Formula	Symmetry	Theory	Remark	Result
P6<sub>3</sub>mc GaN (10-10)/P6<sub>3</sub>mc BeO (10-10), coincidence cell 3	-	r2SCAN+rVV10	-	W<sub>sep</sub> 0.814 J/m²; shortest distance across the interface 1.79 Å; potential step due to the interface dipole 0.349 eV
Fm-3m CoSi<sub>2</sub> (111)/P6<sub>3</sub>/mmc WSe<sub>2</sub> (0001)	-	r2SCAN+rVV10	this method failed a lab check: work of separation	W<sub>sep</sub> 0.413 J/m²
Imma BaPbO<sub>3</sub> (100)/Fm-3m BaF<sub>2</sub> (110) junction, coincidence cell 2	-	r2SCAN+rVV10 with HSE06 band edges	-	valence-band offset (BaPbO<sub>3</sub> minus BaF<sub>2</sub>) 3.16 eV; conduction-band offset (BaPbO<sub>3</sub> minus BaF<sub>2</sub>) -5.15 eV
CdSe/Al<sub>x</sub>Ga<sub>1−x</sub>Sb (x = 0.6875) interface, coherently strained to (110)-oriented InAs	-	HSE06 with spin–orbit coupling	this method failed a lab check: barrier for electrons	conduction-band offset (Al<sub>0.6875</sub>Ga<sub>0.3125</sub>Sb minus CdSe) 1.22 eV
Pm-3m LaSn<sub>3</sub> (100)/P4<sub>2</sub>/ncm AuBr (001)	-	r2SCAN+rVV10	-	shortest distance across the interface 2.86 Å; potential step due to the interface dipole -2.00 eV
PtSe2 on Bi2Te3	-	r2SCAN+rVV10 with HSE06 band edges	this method failed a lab check: barrier for holes	valence-band offset (Bi<sub>2</sub>Te<sub>3</sub> minus PtSe<sub>2</sub>) 0.139 eV
Cmcm Nb<sub>2</sub>B<sub>3</sub> (010) contact on I-42d SiO<sub>2</sub> (110)	-	r2SCAN+rVV10 with HSE06 band edges	this method failed a lab check: a barrier's change between two metals on one substrate	electron Schottky barrier 3.21 eV; hole Schottky barrier 4.62 eV
Lu on BP(001)	-	r²SCAN	-	interface energy per unit area -0.769 J/m²
C2/m Al2O3(100) on Pnma CaSnO3(010)	-	r2SCAN+rVV10	-	W<sub>sep</sub> 2.09 J/m²; shortest distance across the interface 1.89 Å; potential step due to the interface dipole 0.298 eV
Fm-3m TiN(100) on P63/mmc SrCuAs(10-10)	-	r2SCAN+rVV10	this method failed a lab check: work of separation	W<sub>sep</sub> 0.987 J/m²
Im-3m Ra (100)/Fm-3m CdO (100)	-	r2SCAN+rVV10	this method failed a lab check: work of separation	W<sub>sep</sub> 1.11 J/m²
Pm-3m CsPbCl<sub>3</sub> (100)/I-4 ZnGa<sub>2</sub>Se<sub>4</sub> (100)	-	r2SCAN+rVV10	-	W<sub>sep</sub> 0.204 J/m²; shortest distance across the interface 3.32 Å; potential step due to the interface dipole 0.0935 eV
InSb/MgTe interface, coherently strained to (110)-oriented InSb	-	HSE06 with spin–orbit coupling	-	valence-band offset (InSb minus MgTe) 1.50 eV; theoretical bandgap of InSb 0.0771 eV; theoretical bandgap of MgTe 2.89 eV
P-3m1 HfSe<sub>2</sub> (0001)/Fd-3m Si (111)	-	r2SCAN+rVV10	-	shortest distance across the interface 2.40 Å
1L-MoTe<sub>2</sub>/1L-GeSe	-	r2SCAN+rVV10 with HSE06 band edges	this method failed a lab check: barrier for holes	valence-band offset (GeSe minus MoTe<sub>2</sub>) 0.120 eV
InP/In<sub>0.5</sub>Ga<sub>0.5</sub>As<sub>0.9375</sub>P<sub>0.0625</sub> interface, coherently strained to (001)-oriented In<sub>0.375</sub>Ga<sub>0.625</sub>As	-	HSE06 with spin–orbit coupling	-	conduction-band offset (In<sub>0.5</sub>Ga<sub>0.5</sub>As<sub>0.9375</sub>P<sub>0.0625</sub> minus InP) -0.230 eV; valence-band offset (InP minus In<sub>0.5</sub>Ga<sub>0.5</sub>As<sub>0.9375</sub>P<sub>0.0625</sub>) -0.403 eV; theoretical bandgap of InP 1.40 eV; theoretical bandgap of In<sub>0.5</sub>Ga<sub>0.5</sub>As<sub>0.9375</sub>P<sub>0.0625</sub> 0.770 eV
In<sub>x</sub>Al<sub>1−x</sub>As (x = 0.0625)/In<sub>0.125</sub>Al<sub>0.0625</sub>Ga<sub>0.8125</sub>As<sub>0.625</sub>P<sub>0.375</sub> interface, coherently strained to (001)-oriented Al<sub>0.625</sub>Ga<sub>0.375</sub>As	-	HSE06 with spin–orbit coupling	-	conduction-band offset (In<sub>0.125</sub>Al<sub>0.0625</sub>Ga<sub>0.8125</sub>As<sub>0.625</sub>P<sub>0.375</sub> minus In<sub>0.0625</sub>Al<sub>0.9375</sub>As) -0.0420 eV; valence-band offset (In<sub>0.0625</sub>Al<sub>0.9375</sub>As minus In<sub>0.125</sub>Al<sub>0.0625</sub>Ga<sub>0.8125</sub>As<sub>0.625</sub>P<sub>0.375</sub>) -0.349 eV; theoretical bandgap of In<sub>0.0625</sub>Al<sub>0.9375</sub>As 1.94 eV; theoretical bandgap of In<sub>0.125</sub>Al<sub>0.0625</sub>Ga<sub>0.8125</sub>As<sub>0.625</sub>P<sub>0.375</sub> 1.55 eV
1L-ZnPS<sub>3</sub>/1L-WSe<sub>2</sub>	-	r2SCAN+rVV10 with HSE06 band edges	-	conduction-band offset (ZnPS<sub>3</sub> minus WSe<sub>2</sub>) 0.179 eV
Fm-3m Na<sub>2</sub>Te (110)/I-42d CuGaS<sub>2</sub> (110) junction	-	r2SCAN+rVV10 with HSE06 band edges	-	valence-band offset (Na<sub>2</sub>Te minus CuGaS<sub>2</sub>) -0.721 eV; conduction-band offset (Na<sub>2</sub>Te minus CuGaS<sub>2</sub>) -0.185 eV
1L-ZrSSe/1L-MoSTe	-	HSE06 with r2SCAN's spin-orbit shift	unreliable, as it has next to no gap	theoretical bandgap of MoSTe 1.49 eV; theoretical bandgap of ZrSSe 1.38 eV
P21/m HfS3(001) on P4/nmm Ba2OTe(001)	-	r2SCAN+rVV10 with HSE06 band edges	-	valence-band offset (HfS<sub>3</sub> minus Ba<sub>2</sub>OTe) -1.68 eV; conduction-band offset (HfS<sub>3</sub> minus Ba<sub>2</sub>OTe) -2.16 eV
Fm-3m Pd(111) on Pm-3n V3Sb(110), fit 2	-	r2SCAN+rVV10	-	W<sub>sep</sub> 5.46 J/m²; shortest distance across the interface 2.45 Å; ΔΦ (Pd relative to V<sub>3</sub>Sb) 1.43 eV
Fm-3m Ir (111)/Pm-3m NiAl (110), coincidence cell 3	-	r2SCAN+rVV10	-	W<sub>sep</sub> 4.48 J/m²; shortest distance across the interface 2.41 Å; ΔΦ (Ir relative to NiAl) 0.710 eV
P-42<sub>1</sub>m AgYTe<sub>2</sub> (100)/F-43m InP (110)	-	r2SCAN+rVV10	-	W<sub>sep</sub> 0.681 J/m²; shortest distance across the interface 2.50 Å; potential step due to the interface dipole 0.669 eV
P6<sub>3</sub>/mmc Dy (0001)/P6<sub>3</sub>/mmc Zr<sub>2</sub>N<sub>2</sub>S (0001)	-	r2SCAN+rVV10	-	shortest distance across the interface 2.48 Å; potential step due to the interface dipole -0.689 eV
Cd<sub>4</sub>Te<sub>2</sub>SeS	I-42m	HSE06	-	HSE06 hole complexity factor 0.9; HSE06 hole effective mass along the lightest direction 0.37 m_0; maximum effective mass of holes over all directions with the HSE06 hybrid functional 0.83 m_0; minimum vertical separation between the two highest valence bands near the VBM (HSE06) 0.13 eV; assured p-type complexity factor at the HSE06 level 0.9; assured HSE06 hole DOS effective mass 0.41 m_0
Ge/Si<sub>1−x</sub>Ge<sub>x</sub> (x = 0.15625) interface, coherently strained to (001)-oriented Si<sub>0.03</sub>Ge<sub>0.97</sub>	-	HSE06 with spin–orbit coupling	-	conduction-band offset (Si<sub>0.84375</sub>Ge<sub>0.15625</sub> minus Ge) -0.640 eV; valence-band offset (Ge minus Si<sub>0.84375</sub>Ge<sub>0.15625</sub>) 0.454 eV; theoretical bandgap of Ge 0.715 eV; theoretical bandgap of Si<sub>0.84375</sub>Ge<sub>0.15625</sub> 0.529 eV
SrGa2As2O7	Pnma	HSE06	-	theoretical direct gap E<sub>g</sub>^dir 4.55 eV; bandgap calculated with spin–orbit coupling (SOC) 4.44 eV
R-3m PtCoO<sub>2</sub> (0001)/I4<sub>1</sub>/a CaZnF<sub>4</sub> (112)	-	r2SCAN+rVV10	this method failed a lab check: work of separation	W<sub>sep</sub> 1.88 J/m²
SrHfO<sub>3</sub>/PbTiO<sub>3</sub> interface, coherently strained to (001)-oriented KNbO<sub>3</sub>	-	a dielectric-dependent hybrid with spin–orbit coupling	-	valence-band offset (SrHfO<sub>3</sub> minus PbTiO<sub>3</sub>) -1.52 eV; theoretical bandgap of SrHfO<sub>3</sub> 6.32 eV; theoretical bandgap of PbTiO<sub>3</sub> 2.36 eV
In0.625Ga0.375As0.375P0.625/In0.625Al0.375As on In0.625Ga0.375As0.375P0.625(001)	-	HSE06 with spin–orbit coupling	-	conduction-band offset (In<sub>0.625</sub>Al<sub>0.375</sub>As minus In<sub>0.625</sub>Ga<sub>0.375</sub>As<sub>0.375</sub>P<sub>0.625</sub>) 0.111 eV; valence-band offset (In<sub>0.625</sub>Ga<sub>0.375</sub>As<sub>0.375</sub>P<sub>0.625</sub> minus In<sub>0.625</sub>Al<sub>0.375</sub>As) -0.164 eV; theoretical bandgap of In<sub>0.625</sub>Ga<sub>0.375</sub>As<sub>0.375</sub>P<sub>0.625</sub> 1.23 eV; theoretical bandgap of In<sub>0.625</sub>Al<sub>0.375</sub>As 1.18 eV
In0.5625Ga0.4375As/In0.9375Al0.0625As0.5P0.5 on In0.625Al0.375As(001)	-	HSE06 with spin–orbit coupling	-	conduction-band offset (In<sub>0.9375</sub>Al<sub>0.0625</sub>As<sub>0.5</sub>P<sub>0.5</sub> minus In<sub>0.5625</sub>Ga<sub>0.4375</sub>As) 0.192 eV; valence-band offset (In<sub>0.5625</sub>Ga<sub>0.4375</sub>As minus In<sub>0.9375</sub>Al<sub>0.0625</sub>As<sub>0.5</sub>P<sub>0.5</sub>) 0.230 eV; theoretical bandgap of In<sub>0.5625</sub>Ga<sub>0.4375</sub>As 0.540 eV; theoretical bandgap of In<sub>0.9375</sub>Al<sub>0.0625</sub>As<sub>0.5</sub>P<sub>0.5</sub> 0.961 eV